Simulation summary

rutile germanium dioxide, Pt-for-Ge substitution, charge +1, spin 1/2, about D2h symmetry
functional: PBEsol on HSE06 geometries
total spin population on the Ge atoms: -0.01 electrons
total spin population on the O atoms: 0.69 electrons
total spin population on the Pt atoms: 0.32 electrons

diamond-cubic germanium, Mo at a substitutional site, at the measured lattice, charge 0, spin 1, about Td symmetry
functional: DD-PBE0 on HSE06 geometries
total spin population on the Ge atoms: 0.20 electrons
total spin population on the Mo atoms: 1.80 electrons

monoclinic zirconia [#14], defect pair of a Ge-for-Zr substitution and a N-for-O substitution, charge 0, spin 1/2, on the O site with 3 Zr at a mean 2.09 Å, about C1 symmetry
functional: PBEsol on HSE06 geometries
remark: this charge is never the stable one
total spin population on the Ge atoms: -0.01 electrons
total spin population on the N atoms: 0.83 electrons
total spin population on the O atoms: 0.19 electrons
total spin population on the Zr atoms: -0.01 electrons